First-principles data

amorphous InGaZnO4 (a-InGaZnO4), Zn atom (bonded to 3 O; to 4 O without the defect; 1.96 Å from the defect) at an O vacancy (charge 0; the missing O was bonded to 1 In and 3 Zn; nearest metals In at 1.5 Å, Zn at 2.0 Å, Zn at 2.1 Å, Zn at 2.2 Å and Ga at 3.9 Å); HSE06 on r2SCAN geometries (remark: such values missed their lab check; a learned potential made the glass); zinc-67 quadrupolar coupling C_Q 18.2 MHz